crystal & space group & case & method & remark & energy of formation [eV per atom] \\
\hline
NaPoSe$_{2}$ & I4$_{1}$/amd & - & DFT-r2SCAN & - & -0.63 \\
Al$_{4}$Ru$_{6}$TiW & Pmmm & (1+1) SL & PET-MAD-S 1.6 (machine-learned potential) & - & -0.67 \\
BiNiRhSbSr & Pma2 & (2+2) SL & DFT-PBEsol & - & -0.52 \\
Ag4Pb2Se3S3 & Cm & 1 + 1 superlattice & AM05 & doubtful: it includes the strain energy of another functional's geometry & -0.06 \\
MgPtGa & P63/mmc & - & DFT-r2SCAN & - & -0.74 \\
AgCu$_{2}$In & Pmmn & - & PET-OMAD-S (machine-learned potential) & - & 0.01 \\
Co$_{2}$CrMoTi$_{4}$ & Pmma & (2+2) SL & DFT-r2SCAN & doubtful: it includes the strain energy of another functional's geometry & -0.18 \\
Ir$_{5}$Ta$_{6}$W & Cmmm & - & DFT-PBEsol & - & -0.41 \\
Hf2Ti2In2AlGa & Pmm2 & 2 + 2 superlattice & DFT (LDA) & doubtful: it includes the strain energy of another functional's geometry & -0.34 \\
BiCl$_{2}$O$_{4}$PbSbSn & Amm2 & (1+1) SL & DFT-r2SCAN & - & -1.43 \\
GaGeIr$_{2}$ & Pmc2$_{1}$ & (1+1) SL & MS-B86bl & doubtful: it includes the strain energy of another functional's geometry & -0.31 \\
AlCo$_{4}$Fe$_{2}$Ga & P4/mmm & (1+1) SL & DFT-PBEsol & - & -0.30 \\